DFT results

1. orthorhombic perovskite zinc metagermanate, substitutional P on the Zn site, 25% P-doped: mBJ total spin moment m_s of the cell 1 μB, largest local magnetic moment (spin contribution) 0.371 μB
2. O8 Ti1 V3 (Pm), neutral vanadium monovacancy (site 1 of 3), 24 atoms/cell: LDA total spin moment m_s of the cell 0.996 μB, largest local magnetic moment (spin contribution) 0.410 μB